First-principles data

Formula & Case & Theory & Remark & Shortest Cl-Ni distance [Å] & Shortest Cl-Al distance [Å] & Bader charge of the Cl solute [e] & Expansion normal to the boundary, relative to the clean one [Å] \\
\hline
NiAl (CsCl structure) Σ3 (112)[1-10] STGB containing Cl substituted for Al & boundary loaded with 4.98 solute atoms per nm² & r²SCAN & the solute changed the boundary's structure & 2.23 & 2.35 & -0.88 & 0.43 \\